Calculations on the product-side complex on the gas-phase ligand-exchange pathway from TiCl4 + Al(CH3)3 to Ti(CH3)Cl3 + Al(CH3)2Cl (S = 0) with PBE0-D3(BJ)//ωB97X-D3(BJ) (remark: not checked against measurements) yield an enthalpy at 298 K with respect to the infinitely separated reactants of -81.4 kJ/mol.
Calculations on the product complex of the gas-phase abstraction Co(tmeda)Cl2 + SiH3 → Co(tmeda)Cl + SiH3Cl (triplet; tmeda: tetramethylethylenediamine) with r²SCAN-D4//ωB97X-D3(BJ) (remark: not checked against measurements; spin-contaminated) yield an enthalpy at 298 K with respect to the infinitely separated reactants of -140.3 kJ/mol.
Calculations on the product complex of the gas-phase ligand exchange GaF3 + AlH3 → GaHF2 + AlH2F (singlet) with ωB97M-V//ωB97X-D3(BJ) (remark: not checked against measurements) yield an enthalpy at 298 K with respect to the infinitely separated reactants of -314.2 kJ/mol.
Calculations on the pre-reactive complex for gas-phase ligand exchange between Ni(CH2CHCH2)2 and Zn(C2H5)2 to form Ni(CH2CHCH2)(C2H5) and Zn(CH2CHCH2)(C2H5) (S = 0) with PW6B95-D3(BJ)//ωB97X-D3(BJ) (remark: not checked against measurements) yield an enthalpy at 298 K with respect to the infinitely separated reactants of -16.1 kJ/mol.
With PW6B95-D3(BJ)//ωB97X-D3(BJ), we obtain for the reactant complex of the gas-phase reaction WCl5 + cyclo[OSiH2OSiH2] → W(OSiH2OSiH2Cl)Cl4 (doublet; second reactant: a molecular model of a siloxane ring of two Si; surface modeled: silica) (remark: not checked against measurements; strong spin-orbit coupling is left out) an enthalpy at 298 K with respect to the infinitely separated reactants of -97.2 kJ/mol.
Calculations on the product complex of the gas-phase reaction Hf(CH3O)3Cp + C6H5OH → Hf(OC6H5)(CH3O)2Cp + CH3OH (singlet; second reactant: a molecular model of a phenolic hydroxyl; surface modeled: an oxidised carbon mask, or a resist) with PBE0-D3(BJ)//ωB97X-D3(BJ) (remark: not checked against measurements) yield an enthalpy at 298 K with respect to the infinitely separated reactants of -45.4 kJ/mol.
With PW6B95-D3(BJ)//ωB97X-D3(BJ), we obtain for the reactant complex (RC) for Si(OCH3)3(CH2CH2CH3) + Si(O)(OSiH3)3 → Si(OCH3)3(CHCH2CH3) + Si(OH)(OSiH3)3 in the gas phase (doublet; second reactant: a molecular model of a non-bridging oxygen, which is an Si-O radical; surface modeled: silica) (remark: not checked against measurements) an enthalpy at 298 K with respect to the infinitely separated reactants of -50.7 kJ/mol.
Calculations on the reactant complex of the gas-phase reaction HfCp2Cl2 + B(OH)(OSiH3)2 → Hf(OB(OSiH3)2)CpCl2 + CpH (singlet; second reactant: a molecular model of boron's hydroxyl; surface modeled: silica) with ωB97M-V//ωB97X-D3(BJ) (remark: not checked against measurements) yield an enthalpy at 298 K with respect to the infinitely separated reactants of -32.7 kJ/mol.
With PW6B95-D3(BJ)//ωB97X-D3(BJ), we obtain for an intermediate of the gas-phase ligand exchange Pt(acac)2 + Si2H6 → PtH(acac) + CH3C(O)CHC(CH3)OSiH2SiH3 (singlet, whose only reacting bonds are the old Pt-O and the new Pt-H; acac: acetylacetonate) (remark: not checked against measurements) an enthalpy at 298 K with respect to the infinitely separated reactants of -36.1 kJ/mol.
Calculations on the pre-reaction complex of the gas-phase protolysis Al(CH3)3 + HN(CH3)2 → Al(N(CH3)2)(CH3)2 + CH4 (S = 0) with PW6B95-D3(BJ)//ωB97X-D3(BJ) (remark: not checked against measurements) yield an enthalpy at 298 K with respect to the infinitely separated reactants of -112.2 kJ/mol.
Calculations on the pre-reaction complex of the gas-phase insertion TaBr5 + SiF2 → Ta(SiBrF2)Br4 (S = 0) with PBE0-D3(BJ)//ωB97X-D3(BJ) (remark: not checked against measurements) yield an enthalpy at 298 K with respect to the infinitely separated reactants of -41.0 kJ/mol.
With ωB97M-V//ωB97X-D3(BJ), we obtain for the pre-reactive complex for gas-phase ligand exchange between SiHCl3 and Al(C2H5)3 to form SiHCl2CH2CH3 and Al(C2H5)2Cl (S = 0) (remark: not checked against measurements) an enthalpy at 298 K with respect to the infinitely separated reactants of -24.5 kJ/mol.
Calculations on the product complex of the gas-phase protolysis Ru(C2H5)Cp(CO)2 + HI → Ru(C2H5)I(CO)2 + CpH (S = 0) with ωB97M-V//ωB97X-D3(BJ) (remark: not checked against measurements) yield an enthalpy at 298 K with respect to the infinitely separated reactants of 6.1 kJ/mol.
Calculations on the reactant complex of the gas-phase reaction Hf(N(CH3)2)3Cp + HOSiH2OSiH2OH → Hf(OSiH2OSiH2OH)(N(CH3)2)2Cp + HN(CH3)2 (singlet; second reactant: a molecular model of a pair of neighbouring silanols; surface modeled: silica) with r²SCAN-D4//ωB97X-D3(BJ) (remark: not checked against measurements) yield an enthalpy at 298 K with respect to the infinitely separated reactants of -61.2 kJ/mol.
Calculations on the product complex of the gas-phase reaction HfCp2Cl2 + Si(NH2)3 → HfCp2Cl + SiCl(NH2)3 (doublet; second reactant: a molecular model of a K centre, which is a threefold Si with an unpaired electron; surface modeled: silicon nitride) with r²SCAN-D4//ωB97X-D3(BJ) (remark: not checked against measurements; strong spin-orbit coupling is left out) yield an enthalpy at 298 K with respect to the infinitely separated reactants of -90.6 kJ/mol.
With r²SCAN-D4//ωB97X-D3(BJ), we obtain for the reactant complex of the gas-phase addition VOCl3 + N2H4 → V(NH2NH)(OH)Cl3 (singlet) (remark: not checked against measurements) an enthalpy at 298 K with respect to the infinitely separated reactants of -77.0 kJ/mol.
Calculations on the product-side complex on the gas-phase ligand-exchange pathway from AlF3 + AlH(CH3)2 to AlHF2 + Al(CH3)2F (S = 0) with PW6B95-D3(BJ)//ωB97X-D3(BJ) (remark: not checked against measurements) yield an enthalpy at 298 K with respect to the infinitely separated reactants of -222.4 kJ/mol.
Calculations on the product-side complex on the gas-phase ligand-exchange pathway from SiBr4 + AlH3 to SiHBr3 + AlH2Br (S = 0) with r²SCAN-D4//ωB97X-D3(BJ) (remark: not checked against measurements) yield an enthalpy at 298 K with respect to the infinitely separated reactants of -113.6 kJ/mol.
Calculations on the reactant complex of the gas-phase ligand exchange PtF6 + BH3 → PtHF5 + BH2F (triplet) with r²SCAN-D4//ωB97X-D3(BJ) (remark: not checked against measurements; strong spin-orbit coupling is left out) yield an enthalpy at 298 K with respect to the infinitely separated reactants of -174.0 kJ/mol.
Calculations on the product-side complex on the gas-phase ligand-exchange pathway from PtF6 + AlH(CH3)2 to PtHF5 + Al(CH3)2F (spin multiplicity 3) with r²SCAN-D4//ωB97X-D3(BJ) (remark: not checked against measurements; strong spin-orbit coupling is left out) yield an enthalpy at 298 K with respect to the infinitely separated reactants of -557.1 kJ/mol.
Calculations on the product complex of the gas-phase protolysis Al(CH3CH(CH3)O)(CH3)2 + HCl → Al(CH3)2Cl + CH3CH(CH3)OH (S = 0) with ωB97M-V//ωB97X-D3(BJ) (remark: not checked against measurements) yield an enthalpy at 298 K with respect to the infinitely separated reactants of -131.1 kJ/mol.
With r²SCAN-D4//ωB97X-D3(BJ), we obtain for the product-side complex on the gas-phase ligand-exchange pathway from SiCl4 + Al(CH3)3 to SiCl3CH3 + Al(CH3)2Cl (S = 0) (remark: not checked against measurements) an enthalpy at 298 K with respect to the infinitely separated reactants of -133.7 kJ/mol.
With PBE0-D3(BJ)//ωB97X-D3(BJ), we obtain for the complex of Ti(CH3)Cl3 with atomic hydrogen that precedes the gas-phase abstraction yielding Ti(CH3)Cl2 and HCl (total electron spin 1/2) (remark: not checked against measurements) an enthalpy at 298 K with respect to the infinitely separated reactants of -2.0 kJ/mol.
With ωB97M-V//ωB97X-D3(BJ), we obtain for the product complex of the gas-phase abstraction TiCl4 + CH3 → TiCl3 + CH3Cl (doublet) (remark: not checked against measurements) an enthalpy at 298 K with respect to the infinitely separated reactants of -63.1 kJ/mol.
Calculations on the pre-reactive complex for gas-phase ligand exchange between Rh(CH2CHCH2)3 and AlCl3 to form Rh(CH2CHCH2)2Cl and Al(CH2CHCH2)Cl2 (S = 0) with r²SCAN-D4//ωB97X-D3(BJ) (remark: not checked against measurements) yield an enthalpy at 298 K with respect to the infinitely separated reactants of -81.0 kJ/mol.
With ωB97M-V//ωB97X-D3(BJ), we obtain for the reactant complex of the gas-phase reaction HfCp2Cl2 + cyclo[OSiH2OSiH2] → Hf(OSiH2OSiH2Cl)Cp2Cl (singlet; second reactant: a molecular model of a siloxane ring of two Si; surface modeled: silica) (remark: not checked against measurements) an enthalpy at 298 K with respect to the infinitely separated reactants of -54.4 kJ/mol.
With PW6B95-D3(BJ)//ωB97X-D3(BJ), we obtain for the reactant complex (RC) of the oxidative addition Rh(CH2CHCH2)(CO)(g) + Si2H6(g) → Rh(CH2CHCH2)(SiH3)2(CO)(g) (S = 0) (remark: not checked against measurements) an enthalpy at 298 K with respect to the infinitely separated reactants of -138.5 kJ/mol.
Calculations on the reactant complex of the gas-phase reaction MoO2Br2 + Si(OH)3(Si(OH)3) → Mo(OSi(OH)3)2Br2 (singlet; second reactant: a molecular model of an oxygen vacancy, which is an Si-Si bond; surface modeled: silica) with PBE0-D3(BJ)//ωB97X-D3(BJ) (remark: not checked against measurements) yield an enthalpy at 298 K with respect to the infinitely separated reactants of -44.4 kJ/mol.
With ωB97M-V//ωB97X-D3(BJ), we obtain for the product complex of the gas-phase reaction C6H5NH2 + Si(OH)3(Si(OH)3) → SiH(OH)3 + Si(OH)3(NHC6H5) (singlet; second reactant: a molecular model of an oxygen vacancy, which is an Si-Si bond; surface modeled: silica) (remark: not checked against measurements) an enthalpy at 298 K with respect to the infinitely separated reactants of -148.8 kJ/mol.
Calculations on an intermediate of the gas-phase ligand exchange Rh(MeCp)(chd) + AlH3 → RhH(chd) + AlH2(MeCp) (singlet, with both the old and the new bonds; chd: 1,3-cyclohexadiene) with r²SCAN-D4//ωB97X-D3(BJ) (remark: not checked against measurements) yield an enthalpy at 298 K with respect to the infinitely separated reactants of -91.5 kJ/mol.
Calculations on the product complex of the gas-phase silylation Pt(CH3)3Cp + SiH4 → Pt(SiH3)(CH3)3 + CpH (S = 0) with PW6B95-D3(BJ)//ωB97X-D3(BJ) (remark: not checked against measurements) yield an enthalpy at 298 K with respect to the infinitely separated reactants of -11.6 kJ/mol.
Calculations on an intermediate of the gas-phase ligand exchange MoOCl4 + Al(C2H5)3 → MoO(C2H5)Cl3 + Al(C2H5)2Cl (singlet, with both the old and the new bonds, off the path) with ωB97M-V//ωB97X-D3(BJ) (remark: not checked against measurements) yield an enthalpy at 298 K with respect to the infinitely separated reactants of -44.5 kJ/mol.